First-principles data

Q: What does WC give for CoCu [P2/m]?
A: The N(E) within ~0.2 eV of E_F is 0.856 states/eV per atom, the spin polarization P close to the Fermi level is -60.43 % and the largest single-site spin moment (m_max) is 1.569 μ_B.